DFT results

Calculations on the band of the antisymmetric C-H stretch of CH3 bonded to N (2 modes per cell) at the reacting site after the step SiMe3* → SiMe2* + Me* (earlier: SiMe3(NMe2) dissociates at its bond to NMe2) on bare iridium (111) substrate (1.0 nm² cell) with rev-vdW-DF2 (remark: such values missed their lab check in r2SCAN+rVV10; the product may have lower forms) yield a mean harmonic wavenumber weighted by IR intensity of 2975 cm^-1.
With r2SCAN+rVV10, we obtain for the band of the O-H stretch of weakly hydrogen-bonded OH bonded to Si (the higher in wavenumber of 2 such; 2 modes per cell) at the reacting site before the step O-H* + InMe3 → O-InMe2* + CH4 on hydroxylated α-cristobalite SiO2(101) (single silanols, 4.9 OH/nm²) (1.6 nm² cell) (remark: such values missed their lab check in r2SCAN+rVV10) a mean harmonic wavenumber weighted by IR intensity of 3773 cm^-1 and a harmonic frequency with H replaced by D of 2747 cm^-1.